{"formula": "Ca2InAlS5", "sg": "Cmc2_1", "xc": "r2SCAN", "bulk over shear modulus": 2.02, "longitudinal sound speed [km/s]": 4.97, "transverse sound speed [km/s]": 2.71, "mean sound speed [km/s]": 3.03, "Debye temperature [K]": 324, "minimum lattice thermal conductivity [W/(m K)]": 0.75}
{"formula": "BiUTe", "sg": "P4/nmm", "xc": "r²SCAN+rVV10", "elastic constant (C11) [GPa]": 105, "elastic constant (C12) [GPa]": 65.7, "elastic constant (C13) [GPa]": 27.6, "elastic constant (C33) [GPa]": 106, "elastic constant (C44) [GPa]": 32.3, "elastic constant (C66) [GPa]": 63.7}
{"formula": "Ba8ZnGa2", "sg": "C2/m", "xc": "r2SCAN", "volume [Å³ per atom]": 44}
{"formula": "TiPdAg", "sg": "P4/nmm", "xc": "r2SCAN", "shear modulus [GPa]": 38.1, "Young's modulus [GPa]": 104, "Poisson ratio": 0.37, "density [g/cm³]": 8.93, "hydrostatic bulk modulus [GPa]": 129, "universal anisotropy index": 5.1}
{"formula": "Tb4FeGa6Ge6", "sg": "Im-3m", "xc": "r2SCAN", "states at the Fermi level [per eV per atom]": 0.32}
{"formula": "Sc2PtGa3", "sg": "Pmm2", "xc": "r2SCAN", "nearest neighbours (Ga–Ga) [Å]": 2.47, "nearest neighbours (Pt–Ga) [Å]": 2.48, "nearest neighbours (Sc–Ga) [Å]": 2.90, "nearest neighbours (Sc–Pt) [Å]": 2.90}
{"formula": "Y3NbCo8", "sg": "R3m", "xc": "r2SCAN", "states at the Fermi level [per eV per atom]": 0.84}
{"formula": "NiAl3 (nickel trialuminide)", "sg": "Cmcm", "xc": "r2SCAN", "states at the Fermi level [per eV per atom]": 0.29}
{"formula": "PbY2CoO6", "sg": "P21/c", "xc": "r²SCAN+U", "quadrupole coupling size (Co) [MHz]": 88.9, "highest NQR line (Co) [MHz]": 17.5}
{"formula": "BaSrVS4", "sg": "P2_1/m", "xc": "r²SCAN+rVV10", "site moments (V) [μB]": 0.85}
{"formula": "La8SiAs5", "sg": "I-4", "xc": "r²SCAN+rVV10", "field gradient Vzz (Si) [×10²¹ V/m²]": 1.24, "field gradient's asymmetry (Si)": 0.00}
{"formula": "Sc3Au4Ge2Si2", "sg": "Immm", "xc": "r2SCAN", "colour CIELAB (L*)": 77, "colour CIELAB (a*)": -1, "colour CIELAB (b*)": 1, "colour CIELAB (C*)": 2}
{"formula": "TaVMn2Fe2Ge2", "sg": "P-4m2", "xc": "r2SCAN", "states at the Fermi level [per eV per atom]": 0.56}
{"formula": "Mg3Nb2O8", "sg": "Cmce", "xc": "r²SCAN shifted to the HSE06 gap", "refractive index at 589 nm (along a)": 1.95, "refractive index at 589 nm (along b)": 1.91, "refractive index at 589 nm (along c)": 1.94}
{"formula": "SrEuHf2O6", "sg": "Cmmm", "xc": "HSE06", "calculated band gap [eV]": 2.3}
{"formula": "NaTl2HgCl5", "sg": "Cmc2_1", "xc": "r²SCAN+rVV10", "nearest neighbours (Hg–Cl) [Å]": 2.59, "nearest neighbours (Na–Cl) [Å]": 2.59, "nearest neighbours (Tl–Cl) [Å]": 3.07}
{"formula": "CoNi3", "sg": "P4/mmm", "xc": "r2SCAN", "shear modulus [GPa]": 102, "Young's modulus [GPa]": 266, "Poisson ratio": 0.30, "density [g/cm³]": 9.25, "hydrostatic bulk modulus [GPa]": 222, "universal anisotropy index": 1.6}
{"formula": "ordered Ba0.5Sr1.5NpN3", "sg": "C2/m", "xc": "r2SCAN", "hole mass (along b) [m_e]": 5.8, "hole mass (along c) [m_e]": 24}
{"formula": "YZnInTe3", "sg": "P2_1/m", "xc": "r²SCAN+rVV10", "electrons per atom (filled shells, Te 5s)": 1.8, "band centre from the valence band top (filled shells, Te 5s) [eV]": -11.22, "electrons per atom (filled shells, Te 5p)": 4.7, "band centre from the valence band top (filled shells, Te 5p) [eV]": -2.62}
{"formula": "VMoGaC", "sg": "P-6m2", "xc": "r2SCAN", "bulk modulus [GPa]": 197}
{"formula": "KAgZn2Cl6", "sg": "C2/c", "xc": "r²SCAN+rVV10", "nearest neighbours (Zn–Cl) [Å]": 2.23, "nearest neighbours (Ag–Cl) [Å]": 2.52, "nearest neighbours (K–Cl) [Å]": 3.03}
{"formula": "SrGa2Ge2", "sg": "Pnma", "xc": "r2SCAN", "mean Bader charge (Sr) [e]": 1.44, "mean Bader charge (Ga) [e]": 0.12, "mean Bader charge (Ge) [e]": -0.84}
{"formula": "Rb3MoO3F3", "sg": "R3", "xc": "HSE06", "calculated least direct gap [eV]": 5.57, "calculated band gap with spin-orbit coupling [eV]": 5.56}
{"formula": "Mn3(PO4)2 (trimanganese bis(orthophosphate))", "sg": "P2_1/c", "xc": "HSE06", "calculated least direct gap [eV]": 4.93}